Relaxed structures from a DFT study of a Si vacancy near the interface of HfO2/SiO2 on Si(110)

They can include metastable forms and reference structures, such as a clean host or a free molecule. Learned potentials proposed many of the starting structures, and made any amorphous part.

A periodic cell (H8Hf68O260Si243, charge +1, net moment 1 μB), relaxed in HSE06:
579
Lattice="10.8885 11.549 0 -10.8885 11.549 0 -0.6497 0.8591 35.8661" pbc="T T T"
Si -4.071 7.782 0.125
Si -2.873 5.686 0.199
Si -8.32 9.79 0.244
Si -2.946 9.902 0.196
Si 2.747 9.921 0.228
Si 2.4 17.369 0.194
Si 6.698 7.843 0.278
Si 7.842 9.925 0.349
Si -2.852 17.437 0.326
Si 1.165 19.41 0.347
Si -8.282 13.595 0.444
Si 2.546 13.619 0.425
Si -4.114 15.41 0.372
Si 2.123 5.929 0.489
Si -4.363 11.805 0.456
Si 6.449 11.836 0.483
Si -2.761 13.483 0.512
Si 8.07 13.473 0.543
Si 1.105 15.449 0.511
Si 6.668 15.354 0.463
Si 1.111 3.829 0.56
Si -9.656 11.687 0.562
Si 1.256 11.674 0.555
O 1.068 7.146 0.914
Si 3.895 5.915 2.147
Si -0.033 7.59 2.115
Si -5.507 7.779 2.092
Si -1.419 9.643 2.079
Si 3.929 17.435 2.084
Si -1.546 5.782 2.192
Si 5.32 7.817 2.214
Si -6.947 9.681 2.185
Si 3.947 9.728 2.246
Si -5.673 11.65 2.345
Si -5.565 15.542 2.258
Si 5.271 15.494 2.337
Si -1.542 17.423 2.305
Si -0.176 19.373 2.302
Si -1.579 21.298 2.265
Si -1.472 1.941 2.434
Si -0.088 11.581 2.434
Si 5.187 11.696 2.402
Si -1.423 13.518 2.404
Si -6.943 13.619 2.356
Si 3.863 13.612 2.367
Si -0.184 15.497 2.431
Si -0.204 3.872 2.453
Si 10.775 11.593 2.458
Si -2.876 5.877 4.143
Si -4.235 7.79 4.095
Si 1.194 7.77 4.148
Si -2.797 9.66 4.069
Si 2.591 17.453 4.108
Si 2.604 5.879 4.167
Si 6.632 7.797 4.18
Si -8.283 9.684 4.168
Si 2.568 9.686 4.174
Si 7.993 9.721 4.214
Si -4.183 11.599 4.163
Si 6.643 11.649 4.242
Si -8.328 13.593 4.25
Si -2.892 13.57 4.227
Si -4.233 15.524 4.205
Si 6.651 15.512 4.232
Si -2.877 17.445 4.224
Si 1.193 19.356 4.212
Si 1.221 3.972 4.299
Si -9.618 11.619 4.297
Si 1.243 11.619 4.307
Si 2.516 13.6 4.272
Si 7.984 13.568 4.277
Si 1.21 15.547 4.293
Si -5.579 7.798 6.046
Si -1.522 5.886 6.083
Si 3.932 5.875 6.121
Si -0.147 7.796 6.093
Si 5.284 7.797 6.103
Si -6.926 9.717 6.098
Si -1.524 9.709 6.076
Si 3.931 9.712 6.109
Si -5.559 11.634 6.082
Si -0.175 11.645 6.147
Si 5.269 11.652 6.133
Si -6.921 13.572 6.125
Si 3.932 13.593 6.143
Si -5.587 15.509 6.125
Si 5.284 15.52 6.136
Si -1.522 17.449 6.144
Si 3.927 17.445 6.076
Si -0.146 19.36 6.149
Si -1.525 21.275 6.141
Si -1.507 2.035 6.177
Si -0.154 3.97 6.205
Si -1.518 13.591 6.156
Si -0.161 15.531 6.207
Si -0.151 23.195 6.151
Si -2.89 5.898 7.997
Si -4.268 7.804 7.992
Si 1.23 7.816 8.018
Si 6.615 7.811 8.031
Si -8.287 9.741 8.037
Si -2.903 9.721 8.007
Si 2.58 9.739 8.044
Si -9.646 11.661 8.016
Si -4.24 11.667 8.022
Si 1.226 11.662 8.012
Si 6.629 11.67 8.049
Si -8.293 13.591 8.045
Si 2.587 17.44 8.047
Si -2.896 17.454 8.042
Si 1.225 3.962 8.122
Si 2.584 5.882 8.069
Si 7.978 9.731 8.056
Si -2.878 13.598 8.088
Si 2.573 13.601 8.06
Si 8.002 13.594 8.095
Si -4.241 15.517 8.052
Si 1.217 15.524 8.124
Si 6.643 15.518 8.052
Si 1.238 19.377 8.053
Si -1.466 5.921 9.864
Si -5.634 7.816 9.919
Si -0.133 7.843 9.93
Si 5.247 7.818 9.949
Si -1.528 9.743 9.926
Si -5.614 11.682 9.932
Si -0.186 11.658 9.85
Si -1.466 17.479 9.898
Si -0.181 23.208 9.852
Si -1.48 2.049 10
Si -0.153 3.995 10.048
Si 3.916 5.864 10.03
Si -6.97 9.756 10.005
Si 3.904 9.755 10.012
Si 5.262 11.682 9.958
Si -6.988 13.615 10.003
Si -1.474 13.604 9.997
Si 3.893 13.618 10.008
Si -5.58 15.509 9.989
Si 5.307 15.509 9.991
Si 3.918 17.414 10.013
Si -0.129 19.4 9.961
Si -1.528 21.298 9.961
Si -0.152 15.555 10.059
Si -4.181 7.82 11.749
Si -9.763 11.674 11.74
Si 1.124 11.676 11.736
Si -2.799 5.938 11.752
Si 6.706 7.822 11.772
Si -4.213 11.71 11.801
Si 6.664 11.708 11.83
Si -8.512 13.656 11.837
Si 2.374 13.66 11.841
Si -4.031 15.516 11.783
Si 6.855 15.513 11.785
Si -2.798 17.492 11.783
Si 1.235 7.805 11.854
Si -8.368 9.784 11.942
Si -2.849 9.766 11.888
Si 2.512 9.78 11.947
Si 8.034 9.768 11.918
Si 1.245 19.356 11.875
Si 2.543 5.881 11.979
Si 8.101 13.546 11.957
Si -2.782 13.552 11.955
Si 2.552 17.432 11.974
Si 1.032 4.007 12.108
Si 1.036 15.562 12.118
Si -5.509 15.601 13.511
Si 5.381 15.598 13.519
Si -5.725 11.927 13.554
Si 5.148 11.925 13.581
Si -7.039 13.84 13.583
Si 3.843 13.843 13.59
Si -5.499 7.965 13.653
Si 5.385 7.959 13.67
Si -6.791 9.874 13.711
Si 4.088 9.866 13.72
Si -0.142 11.685 13.676
Si -0.143 23.222 13.681
Si -1.618 5.948 13.76
Si 4.076 5.955 13.785
Si -0.095 7.742 13.762
Si -1.402 9.658 13.8
Si -1.61 17.5 13.788
Si 4.085 17.506 13.782
Si -0.084 19.291 13.782
Si -1.404 21.197 13.82
Si -1.68 1.856 14.088
Si -0.458 3.948 14.122
Si -1.679 13.414 14.093
Si -0.449 15.502 14.141
O -9.679 11.847 14.658
O 1.21 11.868 14.656
H -2.622 6.151 14.843
H -4.966 12.155 14.784
H 5.882 12.155 14.825
O -4.535 8.333 14.932
H -2.602 17.703 14.881
O 6.345 8.311 14.957
O -7.577 14.277 15.114
O 3.3 14.288 15.117
O 0.797 7.761 15.177
O -2.153 9.34 15.239
O -5.245 15.461 15.179
O 5.637 15.46 15.189
O 0.802 19.317 15.2
O 3.514 5.423 15.272
O -7.031 9.676 15.341
O 3.837 9.655 15.347
O 3.517 16.982 15.271
O -2.148 20.856 15.259
O -2.644 13.008 15.394
O 8.239 12.994 15.386
O 0.216 4.207 15.634
O 0.221 15.754 15.658
Si -6.767 15.534 15.826
Si 4.113 15.541 15.83
Si -3.622 9.231 15.907
Si 7.268 9.207 15.924
O -4.041 10.788 16.128
O 6.852 10.766 16.123
Si -9.645 11.518 16.226
Si 1.242 11.517 16.219
O 0.419 10.132 16.332
O 0.42 21.684 16.369
Si 0.894 8.602 16.543
Si -3.272 12.135 16.632
Si 7.614 12.118 16.622
Si 0.908 20.155 16.567
Si -7.451 9.89 16.862
Si 3.42 9.872 16.869
O -8.193 11.33 16.89
O 2.689 11.319 16.892
O -10.373 12.676 17.02
O 0.508 12.66 17.03
Si -0.16 4.49 17.168
O 2.386 8.651 17.168
Si -0.151 16.029 17.195
O 2.411 20.212 17.164
O -1.515 5.372 17.335
O -3.703 8.485 17.322
O 7.187 8.472 17.346
O -6.83 15.439 17.418
O 4.04 15.443 17.422
O -1.501 16.917 17.374
O -4.345 12.981 17.534
O 6.529 12.955 17.516
O 8.787 11.655 17.643
O -0.085 8.042 17.672
O -2.101 11.662 17.65
O -0.048 19.581 17.707
O -0.48 3.155 18.012
O 1.023 5.256 17.966
O -0.479 14.69 18.031
O 1.034 16.783 18.006
O -6.379 9.916 18.077
O 4.493 9.891 18.081
Si 0.48 1.931 18.392
Si 0.475 13.459 18.404
O -3.86 5.897 18.617
Si -2.272 5.76 18.685
Si -2.248 17.304 18.729
O -3.837 17.437 18.671
O -8.959 13.881 19.008
O 1.927 13.855 19.019
O -1.93 7.335 19.146
Hf -4.05 7.953 19.148
Si -4.374 13.375 19.113
Si 6.504 13.359 19.091
Si -0.432 8.01 19.224
O -1.91 18.883 19.175
Hf -4.03 19.497 19.178
O 7.275 14.735 19.319
Hf -7.239 15.285 19.333
Hf 3.633 15.261 19.335
Si -0.412 19.56 19.257
O -3.583 14.735 19.365
Hf -1.783 11.151 19.504
Hf 9.123 11.155 19.498
O -0.107 1.032 19.642
Si 1.224 5.543 19.568
Si -6.684 9.513 19.637
Si 4.212 9.5 19.648
Si 1.225 17.082 19.608
O -6.13 7.94 19.667
O 4.784 7.932 19.693
O -0.111 12.564 19.657
O 4.997 13.607 19.748
O 2.809 5.574 19.793
O -5.878 13.634 19.762
O 2.812 17.123 19.83
O -3.201 9.646 19.864
O 7.71 9.644 19.875
O 0.564 6.984 19.965
O -0.537 9.447 19.967
O -3.631 12.185 19.977
O 7.264 12.188 19.963
O 0.565 18.52 20.006
O -0.519 21.002 19.985
O -1.921 4.998 20.07
O -8.176 9.828 20.111
O 2.724 9.81 20.138
O -1.893 16.544 20.116
O 0.549 4.375 20.454
O 0.568 15.9 20.49
O 4.994 16.339 20.496
O -5.879 16.356 20.517
Hf -3.918 4.564 20.706
O -5.69 10.175 20.722
O 5.216 10.185 20.708
Hf -3.9 16.121 20.747
O -4.213 6.727 20.977
O -4.188 18.285 21.032
Hf 1.588 13.035 21.09
Hf -9.296 13.068 21.078
O -7.902 14.544 21.13
O 2.989 14.51 21.14
Hf 4.506 6.673 21.437
Hf 4.454 18.208 21.386
O 9.017 11.325 21.541
Hf -4.008 10.788 21.589
Hf 6.899 10.789 21.584
O -1.875 11.311 21.554
O 3.156 12.046 21.788
O -7.733 12.079 21.78
Hf -0.811 4.693 21.9
Hf -0.797 16.184 21.944
O 3.111 8.005 22.04
O -10.186 11.25 22.006
O 0.704 11.218 22.018
Hf 4.583 13.649 21.966
Hf -6.314 13.705 21.984
O 3.069 19.549 22.021
O -1.358 7.47 22.076
Hf -8.424 10.044 22.117
Hf 2.488 10.02 22.148
O -4.505 14.649 22.102
O 6.374 14.625 22.057
O -1.348 19.07 22.133
Hf -0.913 9.45 22.224
Hf -0.917 21.04 22.254
O -2.834 5.05 22.51
O -2.797 16.604 22.546
O -3.131 9.223 22.556
O 7.754 9.249 22.591
O -5.235 12.062 22.637
O -1.449 2.913 22.686
O 5.656 12.024 22.661
O -1.459 14.408 22.732
O 3.395 5.609 22.8
Hf -3.183 7.156 22.756
O 3.362 17.159 22.789
Hf -3.152 18.709 22.819
O 1.007 2.198 22.852
O 0.94 8.798 22.923
O 1.001 13.707 22.87
O 0.514 5.576 22.952
O -5.309 7.424 23.049
O 0.494 17.137 22.976
O 0.937 20.387 22.953
O 5.607 7.434 23.117
Hf -0.759 0.927 23.27
Hf -0.758 12.419 23.288
Hf 1.782 6.996 23.427
Hf 1.752 18.575 23.442
O -7.115 10.094 23.717
O 3.745 14.436 23.73
O -7.155 14.49 23.736
Hf 7.569 14.503 23.743
O 3.8 10.072 23.772
Hf -3.323 14.457 23.796
O -1.135 10.466 23.915
O 8.235 12.594 23.927
O -1.133 22.089 23.925
O -2.639 12.538 24.002
O 5.945 16.297 24.418
Hf -6.028 8.55 24.542
O -4.944 16.274 24.495
Hf 3.975 16.389 24.498
Hf 4.868 8.53 24.624
O -4.616 10.185 24.626
Hf -5.954 11.722 24.579
Hf 5.004 11.728 24.628
Hf -6.906 16.445 24.56
O -2.576 6.81 24.711
O 6.301 10.169 24.704
O 3.337 7.151 24.828
O -4.852 13.454 24.845
O 6.057 13.487 24.838
Hf 1.911 13.836 24.77
Hf -9.004 13.918 24.755
O -2.591 18.332 24.774
O 3.304 18.737 24.825
O 0.216 12.671 25.07
O -10.719 12.773 25.056
O 2.066 4.337 25.311
O 0.695 6.833 25.299
O -7.79 12.402 25.29
O 3.165 12.352 25.347
O 2.049 15.822 25.251
O 0.631 18.361 25.357
Hf -2.614 10.566 25.47
Hf 8.275 10.591 25.481
O -2.947 3.609 25.633
O -2.967 15.1 25.683
Hf -3.795 5.54 25.948
O -5.063 7.165 25.949
Hf -1.079 7.38 26.033
Hf -3.764 17.032 26.034
O -5.038 18.681 26.026
O -1.162 9.259 26.103
Hf -1.123 18.938 26.126
O -1.174 20.831 26.059
O -6.451 9.313 26.481
O 8.862 12.107 26.528
O 4.503 9.294 26.599
O -5.697 11.873 26.641
O -1.939 11.99 26.564
O 3.848 16.99 26.603
O 3.852 5.473 26.698
O 5.328 11.893 26.7
Hf -4.485 13.936 26.793
Hf 6.511 13.979 26.779
Hf 1.693 17.213 26.776
Hf 1.7 5.78 26.857
O 1.614 13.634 26.941
O -9.319 13.68 26.952
O -3.588 9.881 27.109
Hf -0.061 12.072 27.111
Hf -11.017 12.165 27.102
O 7.388 9.914 27.187
O -2.306 6.203 27.256
Hf -6.564 7.419 27.336
O -6.5 14.166 27.289
O 4.465 14.157 27.286
O -2.321 17.729 27.331
O -9.196 10.919 27.383
Hf -7.683 12.425 27.441
O 6.222 15.933 27.371
Hf 4.454 7.393 27.483
O 1.7 10.865 27.498
Hf 3.293 12.444 27.482
O -4.676 15.867 27.453
O 2.331 19.118 27.534
O 0.114 4.659 27.608
O 2.466 7.612 27.608
O 0.11 16.256 27.603
O 0.018 7.281 27.835
Hf 5.692 10.249 27.93
Hf -5.274 10.271 27.859
O -0.199 19.05 27.996
Hf 1.113 9.058 28.331
Hf 1.065 20.654 28.25
Hf 4.402 15.849 28.407
O -0.455 1.859 28.542
O -3.961 13.073 28.467
Hf -6.525 15.829 28.458
O 2.449 16.145 28.458
O 2.411 4.669 28.555
O -0.368 13.297 28.553
O 7.071 13.525 28.599
O -0.482 22.107 28.593
Hf 1.026 3.123 28.752
O -0.533 10.224 28.78
Hf 1.031 14.652 28.772
Hf -1.153 5.753 28.86
O -5.918 8.649 28.854
O 4.856 17.75 28.947
O 5.252 8.586 28.98
O -6.626 11.527 29.021
Hf -1.144 17.344 29.006
O 4.391 11.565 29.071
O -5.976 17.688 29.063
O 2.691 13.489 29.314
O -8.284 13.475 29.35
O 8.256 11.627 29.841
O -2.656 16.32 29.807
O -2.72 4.974 29.901
O -2.668 11.348 29.875
Si -3.492 12.728 29.971
O 1.735 20.538 30.031
Si -1.223 22.43 30.005
O 1.837 8.98 30.096
Si 7.487 13.017 30.06
O 0.189 16.051 30.135
O -1.15 7.147 30.244
Si -1.255 10.647 30.179
O 0.083 4.435 30.277
O -6.163 14.922 30.327
O 4.75 15.046 30.335
O -3.74 8.044 30.354
Hf -5.6 7.427 30.498
Hf -6.744 12.764 30.611
Hf 4.23 12.873 30.607
O -2.538 13.856 30.599
O -1.193 18.526 30.593
Hf 5.373 7.318 30.666
O -1.55 21.051 30.709
O 8.439 14.111 30.842
O -4.816 12.517 30.869
O 6.163 12.753 30.931
O -3.672 19.385 30.934
O -0.216 23.337 30.903
Si -2.282 7.984 31.008
O -0.185 11.573 30.952
Si -2.706 15.379 31.106
Si -2.797 4.084 31.202
O -1.618 9.439 31.198
Si -2.117 19.653 31.258
O -6.914 8.556 31.402
O 4.028 8.455 31.503
O 0.492 14.013 31.546
Si 2.376 20.149 31.478
Si 2.446 8.661 31.567
Si 0.076 15.579 31.695
Si -5.66 15.653 31.738
O -5.99 17.208 31.735
O 4.858 17.357 31.667
Si 5.159 15.803 31.755
Si 0.054 4.182 31.873
O -4.072 15.487 31.95
O 1.824 18.697 31.933
O 0.21 2.617 32.074
O 1.744 7.307 32.111
O -1.468 15.715 32.128
O 6.762 15.705 32.072
O -7.523 11.836 32.157
O 3.502 11.967 32.166
Si -0.037 12.599 32.167
Si -11.069 12.598 32.286
O -1.562 4.726 32.358
O -2.643 7.225 32.421
O 2.057 9.805 32.615
O 1.158 16.298 32.644
O 1.889 21.214 32.577
O 1.087 4.959 32.821
O -6.454 14.675 32.796
O 4.4 14.801 32.806
O -1.455 12.74 32.922
O -2.045 19.809 32.864
O 9.254 12.529 32.974
Si -8.568 11.108 33.151
Si 2.461 11.257 33.168
O -9.906 12.011 33.213
O 1.101 12.127 33.196
Si 1.324 17.827 33.183
Si -1.851 6.232 33.364
Si 1.163 6.515 33.357
O -0.402 6.825 33.635
O -0.158 18.213 33.648
Si -1.333 19.182 34.137
Si -6.506 14.555 34.426
Si 4.329 14.595 34.432
Si -1.906 12.616 34.462
Si 8.907 12.586 34.546
O 2.297 18 34.482
O -2.655 6.014 34.712
O 1.923 6.867 34.745
O -8.105 10.871 34.698
O 2.969 11.08 34.707
O -2.78 11.259 34.696
H -5.652 8.603 34.825
O 8.102 11.229 34.903
O -5.815 13.179 34.943
O 5.044 13.227 34.944
O -2.671 13.969 34.928
O 8.124 13.961 34.933
O -8.05 14.549 34.907
O 2.785 14.547 34.892
H 5.14 8.655 34.96
O -5.751 15.895 34.954
O 5.058 15.921 35.014
O -2.41 18.312 34.965
O -0.66 20.345 35.041
H -0.489 16.153 35.237
O -0.576 1.122 35.29
H -0.459 4.546 35.259
O -0.565 12.488 35.302
